Relaxed structures from a DFT study of Zr at the coincidence interface of Cu(111) with Ta-terminated rock-salt TaN(111)

They can include metastable forms and reference structures, such as a clean host or a free molecule. Learned potentials proposed many of the starting structures, and made any amorphous part.

A periodic cell (Cu90N27Ta36Zr), relaxed in r2SCAN with the first 31 atoms held:
154
Lattice="8.849 2.1896 0 -6.3207 6.5687 0 -0.1344 -0.0832 24.7872" pbc="T T T"
N 7.215 2.768 20.003
N 2.068 4.055 20.027
N 5.17 4.877 20.002
N -0.067 6.263 20.035
N 3.069 7.155 19.972
N 1.239 1.227 20.11
N 4.241 1.917 20.127
N -2.952 5.534 20.111
N -0.879 3.367 20.163
Ta 1.726 5.855 21.244
Ta 2.958 0.715 21.276
Ta 5.993 1.456 21.348
Ta 3.802 3.659 21.331
Ta 0.859 2.966 21.392
Ta -4.254 4.325 21.374
Ta -1.238 5.134 21.383
Ta -6.3 6.526 21.372
Ta -2.135 2.138 21.494
Cu 2.815 2.217 23.488
Cu 1.881 4.418 23.471
Cu -4.516 6.466 23.514
Cu 0.386 6.465 23.469
Cu 2.893 6.743 23.49
Cu -1.986 6.762 23.5
Cu 0.352 1.827 23.629
Cu 7.64 2.165 23.6
Cu 5.226 2.514 23.591
Cu -0.539 4.129 23.614
Cu -2.955 4.54 23.603
Cu 4.375 4.782 23.573
Cu -2.065 2.259 23.967
Cu 3.166 3.792 0.801
Cu -0.68 5.923 0.814
Cu -5.78 5.998 0.814
Cu 1.849 5.961 0.792
Cu 1.873 1.552 0.882
Cu 4.344 1.592 0.874
Cu 0.674 3.704 0.896
Cu -3.184 6.003 0.877
Cu 4.4 6.064 0.865
Cu 0.484 8.118 0.89
Cu -0.678 1.536 1.028
Cu -1.894 3.821 1.02
Cu 5.601 3.796 1.013
Cu 1.881 3.036 2.943
Cu 0.587 5.235 2.895
Cu 3.114 5.237 2.882
Cu -4.485 5.252 2.925
Cu 1.841 7.42 2.895
Cu 0.607 0.843 2.979
Cu 3.114 0.857 2.982
Cu -0.652 3.049 2.991
Cu 4.361 3.03 2.974
Cu 6.891 3.02 3.001
Cu -1.956 5.272 2.974
Cu 5.638 5.264 2.978
Cu -0.701 7.405 2.956
Cu -1.937 2.316 5.009
Cu 0.599 2.312 5.008
Cu 3.115 2.308 5.046
Cu 5.629 2.298 5.041
Cu 8.173 2.29 5.013
Cu -3.227 4.524 5.016
Cu -0.691 4.534 4.98
Cu 1.852 4.511 4.968
Cu 4.379 4.514 4.975
Cu -4.478 6.666 5.026
Cu 0.581 6.684 4.994
Cu 3.094 6.684 4.979
Cu -1.958 6.703 5.076
Cu -0.655 1.564 7.035
Cu -1.96 3.81 7.012
Cu 0.563 3.812 6.999
Cu 3.129 3.803 7.04
Cu 5.64 3.786 7.034
Cu 4.344 5.982 7.044
Cu 1.841 1.533 7.065
Cu -5.749 5.923 7.105
Cu 1.838 5.947 7.091
Cu -0.685 5.996 7.104
Cu 0.577 8.118 7.068
Cu 4.356 1.597 7.182
Cu -3.224 5.959 7.153
Cu -0.756 3.026 8.982
Cu 6.907 3.003 9.013
Cu 5.591 5.317 9.017
Cu 0.538 0.702 9.194
Cu 4.424 3.16 9.169
Cu -1.862 5.246 9.169
Cu 0.542 5.317 9.198
Cu 3.108 5.349 9.21
Cu 1.805 7.385 9.21
Cu 3.176 0.796 9.278
Zr 1.809 3.035 9.259
Cu -4.433 5.23 9.258
Cu -0.676 7.505 9.291
Cu -1.997 2.294 10.845
Cu -0.399 4.186 11.233
Cu 0.361 1.892 11.348
Cu 7.706 2.182 11.277
Cu 5.351 2.602 11.324
Cu -2.83 4.566 11.275
Cu 4.467 4.88 11.289
Cu 0.493 6.505 11.433
Cu -4.394 6.578 11.366
Cu -1.874 6.813 11.394
Cu 3.001 6.856 11.412
Cu 2.978 2.296 11.465
Cu 2.038 4.551 11.479
Ta -1.939 2.336 13.324
Ta 0.192 0.141 13.491
Ta 5.988 1.506 13.547
Ta 1.022 3.054 13.521
Ta 3.903 3.707 13.547
Ta -4.09 4.532 13.489
Ta -1.142 5.248 13.518
Ta 3.098 0.843 13.605
Ta 1.815 5.952 13.749
N 5.687 3.334 14.666
N -0.334 1.823 14.761
N -2.398 3.955 14.755
N 3.654 5.468 14.781
N -4.504 6.183 14.83
N 1.429 7.816 14.759
N 0.397 4.604 14.907
N 2.618 2.485 14.958
N -1.617 6.878 14.954
Ta 2.241 4.319 15.992
Ta 0.204 6.46 15.998
Ta 3.06 7.145 16.15
Ta 1.237 1.202 16.201
Ta 4.468 2.165 16.17
Ta 7.237 2.817 16.155
Ta -0.875 3.358 16.21
Ta 5.236 4.923 16.159
Ta -2.946 5.548 16.203
N 3.103 0.859 17.188
N 1.019 3.048 17.278
N -1.106 5.261 17.271
N 3.754 3.786 17.448
N 1.735 5.869 17.496
N -0.279 7.962 17.473
N -0.03 -0.035 17.598
N -4.231 4.332 17.594
N -2.11 2.157 17.69
Ta -0.273 1.836 18.716
Ta 2.554 2.353 18.706
Ta 5.402 3.08 18.704
Ta -2.369 4.009 18.713
Ta 0.352 4.538 18.709
Ta -4.469 6.223 18.668
Ta -1.754 6.804 18.708
Ta 3.378 5.322 18.891
Ta 1.252 7.527 18.902

A periodic cell (Cu90N27Ta36Zr), relaxed in r2SCAN with the first 31 atoms held:
154
Lattice="8.849 2.1896 0 -6.3207 6.5687 0 -0.1344 -0.0832 24.7872" pbc="T T T"
N 7.215 2.768 20.003
N 2.068 4.055 20.027
N 5.17 4.877 20.002
N -0.067 6.263 20.035
N 3.069 7.155 19.972
N 1.239 1.227 20.11
N 4.241 1.917 20.127
N -2.952 5.534 20.111
N -0.879 3.367 20.163
Ta 1.726 5.855 21.244
Ta 2.958 0.715 21.276
Ta 5.993 1.456 21.348
Ta 3.802 3.659 21.331
Ta 0.859 2.966 21.392
Ta -4.254 4.325 21.374
Ta -1.238 5.134 21.383
Ta -6.3 6.526 21.372
Ta -2.135 2.138 21.494
Cu 2.815 2.217 23.488
Cu 1.881 4.418 23.471
Cu -4.516 6.466 23.514
Cu 0.386 6.465 23.469
Cu 2.893 6.743 23.49
Cu -1.986 6.762 23.5
Cu 0.352 1.827 23.629
Cu 7.64 2.165 23.6
Cu 5.226 2.514 23.591
Cu -0.539 4.129 23.614
Cu -2.955 4.54 23.603
Cu 4.375 4.782 23.573
Cu -2.065 2.259 23.967
Cu 3.158 3.78 0.793
Cu -0.686 5.906 0.806
Cu 1.843 5.949 0.787
Cu 3.069 8.176 0.81
Cu 1.872 1.54 0.878
Cu 4.34 1.579 0.867
Cu 0.669 3.686 0.895
Cu -3.183 5.986 0.878
Cu 4.397 6.056 0.868
Cu 0.481 8.107 0.876
Cu -0.681 1.523 1.026
Cu -1.903 3.803 1.032
Cu 5.596 3.787 1.004
Cu 1.869 3.011 2.948
Cu -4.484 5.238 2.93
Cu 0.58 5.208 2.886
Cu 3.102 5.215 2.871
Cu -0.704 7.385 2.926
Cu 1.835 7.402 2.877
Cu 0.604 0.824 2.975
Cu 3.11 0.828 2.967
Cu -0.66 3.024 3.002
Cu 4.341 3.013 2.954
Cu 6.882 3.005 2.986
Cu -1.949 5.24 2.987
Cu 5.619 5.234 2.985
Cu 3.09 6.663 4.946
Cu -1.958 2.286 5.012
Cu 0.588 2.278 5.037
Cu 3.098 2.26 5.037
Cu 5.601 2.279 4.992
Cu 8.162 2.273 4.984
Cu -3.223 4.487 5.013
Cu -0.68 4.485 5.019
Cu 1.835 4.47 4.963
Cu 4.338 4.474 4.981
Cu -4.476 6.661 5.042
Cu -1.941 6.671 5.039
Cu 0.573 6.653 4.956
Cu -0.696 1.521 7.042
Cu 3.065 3.705 7.04
Cu 5.584 3.744 7.018
Cu -1.953 3.752 7.048
Cu 1.824 5.91 7.013
Cu 4.329 5.934 7.007
Cu 0.533 8.103 6.976
Cu 3.091 8.101 7.049
Cu 4.357 1.538 7.135
Cu 0.587 3.744 7.069
Cu -3.188 5.939 7.082
Cu -0.67 5.933 7.11
Cu 1.822 1.529 7.154
Cu -0.664 2.97 9.024
Cu 6.811 2.953 8.986
Cu 5.574 5.236 9.012
Cu 1.726 7.367 9.004
Cu 4.286 3.027 9.132
Cu 3.069 5.144 9.059
Cu -4.421 5.197 9.069
Cu 0.516 0.695 9.203
Cu 3.092 0.811 9.236
Cu 1.77 2.969 9.23
Cu -1.886 5.194 9.175
Cu 0.602 5.185 9.218
Cu -0.713 7.389 9.223
Cu -1.998 2.236 10.832
Cu 5.364 2.379 11.231
Cu -0.547 4.191 11.248
Cu 4.486 4.598 11.215
Zr 3.013 6.739 11.205
Cu 0.425 1.965 11.3
Cu 7.717 2.23 11.256
Cu 2.963 2.314 11.346
Cu -2.97 4.469 11.26
Cu -4.39 6.629 11.339
Cu -1.965 6.694 11.35
Cu 1.861 4.386 11.376
Cu 0.379 6.504 11.418
Ta -1.942 2.368 13.317
Ta 0.179 0.169 13.491
Ta 6.006 1.52 13.547
Ta 3.877 3.728 13.536
Ta -1.148 5.253 13.536
Ta 3.103 0.891 13.557
Ta 0.999 3.063 13.558
Ta -4.088 4.532 13.575
Ta 1.821 5.953 13.739
N 5.678 3.342 14.643
N -0.344 1.833 14.78
N -2.381 3.952 14.79
N 3.631 5.475 14.844
N -4.498 6.234 14.807
N 1.447 7.809 14.761
N 0.367 4.602 14.926
N -1.623 6.898 14.945
N 2.624 2.486 14.952
Ta 2.22 4.306 15.99
Ta 0.203 6.467 15.993
Ta 1.256 1.2 16.215
Ta 4.478 2.172 16.166
Ta 7.234 2.815 16.163
Ta -0.887 3.357 16.22
Ta 5.242 4.896 16.174
Ta -2.959 5.58 16.201
Ta 3.076 7.197 16.16
N 3.118 0.874 17.2
N 1.013 3.052 17.283
N -1.112 5.268 17.263
N 3.746 3.786 17.446
N 1.746 5.883 17.484
N -0.283 7.96 17.478
N -0.042 -0.019 17.614
N -4.223 4.322 17.587
N -2.105 2.156 17.698
Ta -0.268 1.845 18.723
Ta 2.549 2.359 18.709
Ta 5.402 3.086 18.707
Ta -2.363 4.016 18.712
Ta 0.352 4.548 18.708
Ta -4.476 6.213 18.662
Ta -1.751 6.798 18.712
Ta 3.38 5.321 18.887
Ta 1.248 7.531 18.908

A periodic cell (Cu90N27Ta36Zr), relaxed in r2SCAN with the first 31 atoms held:
154
Lattice="8.849 2.1896 0 -6.3207 6.5687 0 -0.1344 -0.0832 24.7872" pbc="T T T"
N 7.215 2.768 20.003
N 2.068 4.055 20.027
N 5.17 4.877 20.002
N -0.067 6.263 20.035
N 3.069 7.155 19.972
N 1.239 1.227 20.11
N 4.241 1.917 20.127
N -2.952 5.534 20.111
N -0.879 3.367 20.163
Ta 1.726 5.855 21.244
Ta 2.958 0.715 21.276
Ta 5.993 1.456 21.348
Ta 3.802 3.659 21.331
Ta 0.859 2.966 21.392
Ta -4.254 4.325 21.374
Ta -1.238 5.134 21.383
Ta -6.3 6.526 21.372
Ta -2.135 2.138 21.494
Cu 2.815 2.217 23.488
Cu 1.881 4.418 23.471
Cu -4.516 6.466 23.514
Cu 0.386 6.465 23.469
Cu 2.893 6.743 23.49
Cu -1.986 6.762 23.5
Cu 0.352 1.827 23.629
Cu 7.64 2.165 23.6
Cu 5.226 2.514 23.591
Cu -0.539 4.129 23.614
Cu -2.955 4.54 23.603
Cu 4.375 4.782 23.573
Cu -2.065 2.259 23.967
Cu 3.248 3.763 0.781
Cu -0.606 5.896 0.818
Cu 1.928 5.927 0.787
Cu -5.702 5.965 0.811
Cu 1.951 1.517 0.859
Cu 4.431 1.565 0.88
Cu 0.75 3.667 0.865
Cu -3.105 5.977 0.878
Cu 4.489 6.041 0.871
Cu 0.571 8.081 0.896
Cu -0.608 1.505 1.01
Cu -1.818 3.796 1.028
Cu 5.683 3.762 1.024
Cu 0.744 0.793 2.948
Cu 2.013 2.985 2.905
Cu -4.339 5.21 2.938
Cu 0.719 5.174 2.876
Cu 3.255 5.188 2.865
Cu 1.978 7.363 2.881
Cu 3.249 0.809 2.969
Cu -0.523 2.998 2.974
Cu 4.491 2.985 2.976
Cu 7.025 2.971 2.99
Cu -1.815 5.218 2.992
Cu 5.764 5.212 2.999
Cu -0.568 7.353 2.953
Cu 2.046 4.434 4.928
Cu -1.759 2.25 5.004
Cu 0.789 2.243 4.976
Cu 3.296 2.243 5.032
Cu 5.809 2.233 5.013
Cu 8.364 2.225 4.972
Cu -0.492 4.442 4.998
Cu 4.546 4.442 5.005
Cu -3.031 4.452 5.047
Cu -4.277 6.625 5.033
Cu 0.766 6.601 4.954
Cu 3.295 6.62 4.956
Cu -1.767 6.627 5.066
Cu -0.427 1.49 6.988
Cu 0.857 3.703 6.987
Cu 5.856 3.696 7.023
Cu 2.089 5.847 7.002
Cu -5.494 5.858 7.047
Cu 0.811 8.025 6.986
Cu 2.09 1.501 7.089
Cu 4.596 1.495 7.118
Cu -1.709 3.7 7.061
Cu 3.341 3.696 7.07
Cu -0.44 5.863 7.085
Cu 4.586 5.882 7.071
Cu -2.977 5.875 7.165
Cu 7.179 2.915 8.943
Cu -0.294 2.961 8.98
Cu 2.111 7.231 9.015
Cu 0.863 0.713 9.085
Cu -2.921 2.964 9.088
Cu 4.645 3 9.114
Cu 0.912 5.129 9.137
Cu -0.42 7.31 9.117
Cu 2.158 2.948 9.153
Cu -4.202 5.079 9.212
Cu -1.61 5.117 9.218
Cu 3.396 5.118 9.192
Cu -2.963 7.319 9.246
Cu 2.122 8.576 10.947
Cu 5.952 2.286 11.027
Cu 1.213 1.984 11.219
Zr -1.359 2.208 11.21
Cu 3.588 2.283 11.307
Cu -2.749 4.448 11.313
Cu -0.135 4.461 11.266
Cu 4.795 4.544 11.316
Cu -4.239 6.363 11.325
Cu 3.271 6.477 11.339
Cu -1.698 6.652 11.324
Cu 0.764 6.665 11.292
Cu 2.226 4.312 11.359
Ta 0.153 0.22 13.367
Ta 5.896 1.476 13.425
Ta 3.019 0.864 13.52
Ta 0.888 3.064 13.539
Ta 3.782 3.744 13.545
Ta -4.153 4.54 13.51
Ta -1.207 5.245 13.512
Ta 1.745 5.936 13.636
Ta -2.113 2.346 13.811
N 1.362 7.809 14.61
N 5.508 3.182 14.74
N 3.567 5.505 14.847
N -4.594 6.203 14.814
N -0.324 1.783 14.86
N 2.576 2.49 14.932
N -2.492 4.122 14.867
N 0.346 4.674 14.906
N -1.653 6.917 14.913
Ta 2.162 4.317 15.969
Ta 0.187 6.517 16.039
Ta 2.912 7.174 16.129
Ta 1.202 1.188 16.231
Ta 4.43 2.123 16.199
Ta 7.212 2.717 16.169
Ta -0.928 3.415 16.245
Ta 5.221 4.911 16.184
Ta -2.993 5.641 16.236
N 3.055 0.902 17.242
N 0.968 3.057 17.278
N -1.138 5.297 17.284
N 3.726 3.796 17.396
N -4.263 4.341 17.516
N 1.708 5.852 17.516
N -0.329 7.968 17.542
N -0.042 -0.015 17.625
N -2.099 2.12 17.664
Ta -0.287 1.843 18.73
Ta 2.544 2.389 18.708
Ta 5.366 3.118 18.706
Ta -2.388 3.983 18.704
Ta 0.337 4.552 18.727
Ta -4.479 6.204 18.663
Ta -1.787 6.808 18.727
Ta 3.367 5.329 18.873
Ta 1.258 7.521 18.914

A periodic cell (Cu90N27Ta36Zr), relaxed in r2SCAN with the first 31 atoms held:
154
Lattice="8.849 2.1896 0 -6.3207 6.5687 0 -0.1344 -0.0832 24.7872" pbc="T T T"
N 7.215 2.768 20.003
N 2.068 4.055 20.027
N 5.17 4.877 20.002
N -0.067 6.263 20.035
N 3.069 7.155 19.972
N 1.239 1.227 20.11
N 4.241 1.917 20.127
N -2.952 5.534 20.111
N -0.879 3.367 20.163
Ta 1.726 5.855 21.244
Ta 2.958 0.715 21.276
Ta 5.993 1.456 21.348
Ta 3.802 3.659 21.331
Ta 0.859 2.966 21.392
Ta -4.254 4.325 21.374
Ta -1.238 5.134 21.383
Ta -6.3 6.526 21.372
Ta -2.135 2.138 21.494
Cu 2.815 2.217 23.488
Cu 1.881 4.418 23.471
Cu -4.516 6.466 23.514
Cu 0.386 6.465 23.469
Cu 2.893 6.743 23.49
Cu -1.986 6.762 23.5
Cu 0.352 1.827 23.629
Cu 7.64 2.165 23.6
Cu 5.226 2.514 23.591
Cu -0.539 4.129 23.614
Cu -2.955 4.54 23.603
Cu 4.375 4.782 23.573
Cu -2.065 2.259 23.967
Cu 3.161 3.783 0.795
Cu -0.686 5.91 0.804
Cu 1.848 5.954 0.783
Cu 3.068 8.179 0.812
Cu 1.871 1.541 0.881
Cu 4.337 1.583 0.865
Cu 0.671 3.689 0.892
Cu -3.185 5.991 0.881
Cu 4.4 6.061 0.868
Cu 0.48 8.108 0.879
Cu -0.68 1.523 1.027
Cu -1.901 3.806 1.024
Cu 5.597 3.789 1.005
Cu 1.874 3.018 2.94
Cu -4.485 5.246 2.934
Cu 0.587 5.218 2.875
Cu 3.109 5.224 2.868
Cu -0.714 7.388 2.927
Cu 1.836 7.407 2.883
Cu 0.605 0.828 2.984
Cu 3.107 0.837 2.981
Cu -0.655 3.027 2.991
Cu 4.349 3.013 2.962
Cu 6.885 3.003 2.987
Cu -1.95 5.244 2.975
Cu 5.625 5.242 2.982
Cu -1.946 2.287 4.994
Cu 0.597 2.287 5.029
Cu 3.099 2.278 5.046
Cu 5.614 2.268 5.004
Cu 8.167 2.272 5.002
Cu -3.226 4.499 5.013
Cu -0.662 4.501 4.983
Cu 1.849 4.488 4.951
Cu 4.35 4.484 4.975
Cu -1.962 6.658 5.045
Cu 0.563 6.669 4.95
Cu 3.093 6.676 4.957
Cu -4.48 6.668 5.071
Cu -0.678 1.53 7.031
Cu 3.082 3.745 7.044
Cu 5.608 3.736 6.987
Cu -1.912 3.775 6.979
Cu 0.618 3.774 7.035
Cu 1.804 5.956 6.995
Cu 4.332 5.951 7.012
Cu 0.564 8.095 7.035
Cu 4.351 1.521 7.099
Cu -0.686 5.943 7.09
Cu 3.097 8.099 7.111
Cu 1.834 1.553 7.165
Cu -3.234 5.926 7.163
Cu 5.676 5.252 8.902
Cu -0.602 3.006 8.971
Cu 6.838 2.968 8.993
Cu 3.001 5.241 9.019
Cu 4.303 3.025 9.064
Cu 0.548 0.733 9.183
Cu 1.822 3.023 9.249
Cu -1.89 5.213 9.169
Cu 0.572 5.219 9.166
Cu -0.7 7.402 9.194
Cu 1.801 7.375 9.179
Cu 3.088 0.818 9.262
Cu -4.468 5.133 9.275
Cu -1.873 2.296 10.797
Cu 5.471 2.419 11.181
Cu -0.497 4.227 11.226
Zr 4.408 4.779 11.174
Cu 0.527 1.985 11.267
Cu 7.81 2.274 11.251
Cu -2.834 4.6 11.316
Cu 2.992 2.332 11.389
Cu 1.827 4.499 11.358
Cu -4.389 6.547 11.362
Cu 0.474 6.572 11.375
Cu -1.892 6.806 11.36
Cu 2.916 6.908 11.412
Ta -1.956 2.362 13.296
Ta 0.215 0.172 13.48
Ta 6.001 1.518 13.524
Ta 1.016 3.075 13.525
Ta -4.109 4.532 13.543
Ta -1.128 5.271 13.528
Ta 3.099 0.867 13.576
Ta 3.919 3.713 13.696
Ta 1.833 5.926 13.662
N -0.329 1.845 14.743
N 5.767 3.338 14.678
N 1.442 7.786 14.672
N -2.39 3.967 14.757
N -4.498 6.211 14.838
N 0.403 4.645 14.911
N 3.631 5.522 14.874
N -1.611 6.892 14.948
N 2.54 2.446 14.971
Ta 2.226 4.31 15.991
Ta 0.218 6.507 16.011
Ta 4.432 2.18 16.128
Ta 7.282 2.795 16.15
Ta 1.215 1.194 16.2
Ta -0.868 3.376 16.207
Ta 5.27 4.922 16.162
Ta -2.926 5.565 16.209
Ta 3.008 7.209 16.162
N 3.101 0.87 17.19
N 1.016 3.049 17.289
N -1.09 5.277 17.267
N 3.759 3.792 17.431
N 1.736 5.872 17.495
N -0.305 7.994 17.471
N -4.246 4.343 17.559
N -0.026 -0.025 17.658
N -2.103 2.143 17.677
Ta -0.275 1.843 18.721
Ta 2.564 2.362 18.706
Ta 5.387 3.094 18.717
Ta -2.374 4.013 18.704
Ta 0.347 4.544 18.713
Ta -4.46 6.223 18.673
Ta -1.755 6.799 18.708
Ta 3.381 5.319 18.874
Ta 1.248 7.531 18.904

A periodic cell (Cu90N27Ta36Zr), relaxed in r2SCAN with the first 31 atoms held:
154
Lattice="8.849 2.1896 0 -6.3207 6.5687 0 -0.1344 -0.0832 24.7872" pbc="T T T"
N 7.215 2.768 20.003
N 2.068 4.055 20.027
N 5.17 4.877 20.002
N -0.067 6.263 20.035
N 3.069 7.155 19.972
N 1.239 1.227 20.11
N 4.241 1.917 20.127
N -2.952 5.534 20.111
N -0.879 3.367 20.163
Ta 1.726 5.855 21.244
Ta 2.958 0.715 21.276
Ta 5.993 1.456 21.348
Ta 3.802 3.659 21.331
Ta 0.859 2.966 21.392
Ta -4.254 4.325 21.374
Ta -1.238 5.134 21.383
Ta -6.3 6.526 21.372
Ta -2.135 2.138 21.494
Cu 2.815 2.217 23.488
Cu 1.881 4.418 23.471
Cu -4.516 6.466 23.514
Cu 0.386 6.465 23.469
Cu 2.893 6.743 23.49
Cu -1.986 6.762 23.5
Cu 0.352 1.827 23.629
Cu 7.64 2.165 23.6
Cu 5.226 2.514 23.591
Cu -0.539 4.129 23.614
Cu -2.955 4.54 23.603
Cu 4.375 4.782 23.573
Cu -2.065 2.259 23.967
Cu 3.163 3.788 0.797
Cu -0.683 5.915 0.809
Cu 1.844 5.958 0.783
Cu 3.071 8.184 0.807
Cu 1.876 1.546 0.877
Cu 4.342 1.588 0.872
Cu 0.672 3.696 0.893
Cu -3.181 5.997 0.883
Cu 4.4 6.066 0.867
Cu 0.479 8.115 0.88
Cu -0.677 1.531 1.025
Cu -1.899 3.814 1.03
Cu 5.598 3.797 1.004
Cu 1.881 3.021 2.936
Cu 0.585 5.223 2.889
Cu 3.105 5.235 2.866
Cu -4.48 5.255 2.931
Cu -0.704 7.396 2.94
Cu 1.839 7.415 2.872
Cu 0.613 0.837 2.971
Cu 3.118 0.849 2.984
Cu -0.652 3.039 2.994
Cu 4.357 3.028 2.962
Cu 6.886 3.018 2.985
Cu -1.947 5.258 2.992
Cu 5.624 5.255 2.985
Cu 3.093 6.687 4.946
Cu -1.95 2.311 4.995
Cu 0.607 2.298 5.016
Cu 3.123 2.301 5.049
Cu 5.622 2.288 5.009
Cu 8.171 2.287 4.977
Cu -3.223 4.514 5.026
Cu -0.673 4.506 5.013
Cu 1.848 4.481 4.954
Cu 4.337 4.507 4.975
Cu -4.463 6.683 5.047
Cu 0.578 6.669 4.958
Cu -1.948 6.686 5.079
Cu -0.674 1.556 6.995
Cu -1.947 3.781 7.033
Cu 5.574 3.786 6.972
Cu -5.738 5.934 7.047
Cu 1.834 5.908 6.996
Cu 4.313 5.976 7.029
Cu 0.575 8.101 7.005
Cu 1.873 1.573 7.109
Cu 0.6 3.765 7.05
Cu 3.088 3.759 7.098
Cu -0.665 5.958 7.111
Cu 4.382 1.565 7.169
Cu -3.218 5.949 7.166
Cu 6.807 3.037 8.89
Cu -0.645 2.999 9.004
Cu 5.569 5.297 8.968
Cu 1.845 7.299 9.013
Cu 0.576 0.778 9.081
Cu 1.811 3.008 9.21
Cu 4.311 3.079 9.179
Cu -1.872 5.244 9.168
Cu 0.594 5.194 9.193
Cu 3.076 5.207 9.176
Cu 3.103 0.828 9.269
Cu -4.501 5.2 9.252
Cu -0.651 7.45 9.28
Cu -2.05 2.34 10.789
Cu 0.477 2.075 11.217
Zr 7.818 2.162 11.164
Cu -2.942 4.591 11.231
Cu 5.273 2.543 11.338
Cu -0.544 4.191 11.253
Cu 4.465 4.781 11.261
Cu 2.894 2.27 11.365
Cu 1.943 4.445 11.376
Cu 0.426 6.382 11.421
Cu -4.486 6.558 11.395
Cu 3.053 6.658 11.374
Cu -1.922 6.795 11.378
Ta -1.976 2.302 13.289
Ta 1.002 3.057 13.531
Ta 3.874 3.686 13.532
Ta -4.101 4.515 13.472
Ta -1.171 5.24 13.536
Ta 3.094 0.843 13.585
Ta 6.003 1.495 13.587
Ta 0.19 0.14 13.666
Ta 1.802 5.942 13.67
N 5.664 3.327 14.669
N 3.632 5.446 14.747
N -0.396 1.872 14.753
N -2.418 3.942 14.751
N 1.404 7.768 14.843
N 0.399 4.597 14.893
N -4.42 6.112 14.862
N 2.616 2.485 14.951
N -1.63 6.858 14.963
Ta 2.24 4.324 16.01
Ta 0.2 6.411 16.012
Ta 1.234 1.197 16.14
Ta 3.064 7.097 16.148
Ta 4.455 2.156 16.174
Ta 7.216 2.842 16.166
Ta -0.88 3.357 16.214
Ta 5.216 4.912 16.152
Ta -2.916 5.528 16.236
N 3.075 0.852 17.183
N 1.019 3.025 17.268
N -1.092 5.25 17.305
N 3.748 3.781 17.456
N 1.734 5.875 17.516
N -0.274 7.96 17.461
N -0.022 -0.038 17.563
N -4.236 4.333 17.597
N -2.115 2.159 17.695
Ta -0.268 1.832 18.716
Ta 2.558 2.347 18.706
Ta 5.397 3.076 18.706
Ta -2.38 4.007 18.714
Ta 0.361 4.526 18.711
Ta -4.47 6.228 18.666
Ta -1.754 6.811 18.704
Ta 3.378 5.322 18.901
Ta 1.249 7.534 18.901
